Simulation summary

Y2Co4Si3P in P4mm, spins ferromagnetic by DFT-HSE06 -> computed band-gap energy 0.00 eV